the gas-phase reaction Hf(CH3O)3Cp + SiH(NH2)3 → HfH(CH3O)3 + Si(NH2)3(cyclo[CHCHCHCHCH]), second reactant: a molecular model of a hydride on nitride; surface modeled: silicon nitride
functional: ωB97X-D3(BJ)
remark: another of the model's groups binds in the highest saddle, which may lie too low
activation entropy at 298 K and 1 bar (from separated reactants, singlet path): -209.9 J/(mol K)
zero-point contribution to the activation enthalpy (from separated reactants, singlet path): 7.9 kJ/mol

gas-phase conversion of AlH(CH3)2 to Al(HCOO)(CH3)2 via protonolysis by HCOOH with release of H2
functional: ωB97X-D3(BJ)
activation entropy at 298 K and 1 bar (from separated reactants, singlet path): -180.9 J/(mol K)
zero-point contribution to the activation enthalpy (from separated reactants, singlet path): -0.5 kJ/mol

the gas-phase ligand exchange Ni(CH2CHCH2)Cp + Si2H6 → NiHCp + CH2CHCH2SiH2SiH3
functional: ωB97X-D3(BJ)
activation entropy at 298 K and 1 bar (from separated reactants, triplet path): -164.6 J/(mol K)
zero-point contribution to the activation enthalpy (from separated reactants, triplet path): 4.0 kJ/mol

gas-phase reaction Al(CH3CH(CH3)O)(CH3)2 + Si(OH)(OSiH3)3 → Al(CH3CH(CH3)O)(CH3)(OH) + Si(CH3)(OSiH3)3, second reactant: a molecular model of a lone silanol; surface modeled: silica
functional: ωB97X-D3(BJ)
activation entropy at 298 K and 1 bar (from separated reactants, singlet path): -271.9 J/(mol K)
zero-point contribution to the activation enthalpy (from separated reactants, singlet path): 13.1 kJ/mol

the gas-phase ligand exchange Nb(CH3)3Cl2 + Si2H6 → NbH(CH3)2Cl2 + CH3SiH2SiH3
functional: ωB97X-D3(BJ)
activation entropy at 298 K and 1 bar (from separated reactants, singlet path): -195.4 J/(mol K)
zero-point contribution to the activation enthalpy (from separated reactants, singlet path): 18.1 kJ/mol

gas-phase reaction HCl + cyclo[CH2SiH2CH2SiH2] → CH3SiH2CH2SiH2Cl, second reactant: a molecular model of a carbosilane ring of two Si; surface modeled: a low-k organosilicate
functional: ωB97X-D3(BJ)
activation entropy at 298 K and 1 bar (from separated reactants, singlet path): -133.5 J/(mol K)
zero-point contribution to the activation enthalpy (from separated reactants, singlet path): 5.8 kJ/mol

the gas-phase reaction CH3CH2OH + SiH(NH2)3 → H2 + Si(NH2)3(OCH2CH3), second reactant: a molecular model of a hydride on nitride; surface modeled: silicon nitride
functional: ωB97X-D3(BJ)
activation entropy at 298 K and 1 bar (from separated reactants, singlet path): -180.2 J/(mol K)
zero-point contribution to the activation enthalpy (from separated reactants, singlet path): -3.1 kJ/mol

the gas-phase reaction Si(OCH3)3(CH2CH2CH3) + Si(NH2)4 → Si(NH2)3(NHSi(OCH3)2(CH2CH2CH3)) + CH3OH, second reactant: a molecular model of an amino group; surface modeled: silicon nitride
functional: ωB97X-D3(BJ)
activation entropy at 298 K and 1 bar (from separated reactants, singlet path): -209.7 J/(mol K)
zero-point contribution to the activation enthalpy (from separated reactants, singlet path): -1.8 kJ/mol

the gas-phase reaction Si(CH3)2(N(CH3)2)2 + SiH(OSiH3)3 → SiH(CH3)2(N(CH3)2) + Si(OSiH3)3(N(CH3)2), second reactant: a molecular model of a hydride; surface modeled: silica
functional: ωB97X-D3(BJ)
activation entropy at 298 K and 1 bar (from separated reactants, singlet path): -233.1 J/(mol K)
zero-point contribution to the activation enthalpy (from separated reactants, singlet path): 11.9 kJ/mol

the gas-phase protolysis MoCp(CO)2(NO) + CH3OH → Mo(CH3O)(CO)2(NO) + CpH
functional: ωB97X-D3(BJ)
activation entropy at 298 K and 1 bar (from separated reactants, singlet path): -163.7 J/(mol K)
zero-point contribution to the activation enthalpy (from separated reactants, singlet path): -11.5 kJ/mol

the gas-phase reaction C6H5NH2 + Si(OCH3)(OSiH3)3 → CH3OH + Si(OSiH3)3(NHC6H5), second reactant: a molecular model of a methoxy group; surface modeled: silica
functional: ωB97X-D3(BJ)
activation entropy at 298 K and 1 bar (from separated reactants, singlet path): -254.1 J/(mol K)
zero-point contribution to the activation enthalpy (from separated reactants, singlet path): 12.6 kJ/mol

gas-phase reaction Ru(C2H5)Cp(CO) + Si(OH)3(Si(OH)3) → Ru(Si(OH)3)2(C2H5)Cp(CO), second reactant: a molecular model of an oxygen vacancy, which is an Si-Si bond; surface modeled: silica
functional: ωB97X-D3(BJ)
activation entropy at 298 K and 1 bar (from separated reactants, singlet path): -218.3 J/(mol K)
zero-point contribution to the activation enthalpy (from separated reactants, singlet path): 10.7 kJ/mol

gas-phase oxidative addition IrCp(CO) + CH3OH → IrH(CH3O)Cp(CO)
functional: ωB97X-D3(BJ)
activation entropy at 298 K and 1 bar (from separated reactants, singlet path): -184.2 J/(mol K)
zero-point contribution to the activation enthalpy (from separated reactants, singlet path): -4.2 kJ/mol

gas-phase protolysis WH2Cp2 + HCOOH → WH(HCOO)Cp2 + H2
functional: ωB97X-D3(BJ)
activation entropy at 298 K and 1 bar (from separated reactants, singlet path): -155.9 J/(mol K)
zero-point contribution to the activation enthalpy (from separated reactants, singlet path): -10.2 kJ/mol

gas-phase reaction SiCl3(CH2CH2CH3) + Si(OCH3)(OSiH3)3 → SiCl2(OCH3)(CH2CH2CH3) + SiCl(OSiH3)3, second reactant: a molecular model of a methoxy group; surface modeled: silica
functional: ωB97X-D3(BJ)
activation entropy at 298 K and 1 bar (from separated reactants, singlet path): -260.5 J/(mol K)
zero-point contribution to the activation enthalpy (from separated reactants, singlet path): 10.5 kJ/mol

gas-phase protolysis MoO2Cl2 + CH3CH(CH3)OH → MoO2(CH3CH(CH3)O)Cl + HCl
functional: ωB97X-D3(BJ)
activation entropy at 298 K and 1 bar (from separated reactants, singlet path): -177.7 J/(mol K)
zero-point contribution to the activation enthalpy (from separated reactants, singlet path): -10.4 kJ/mol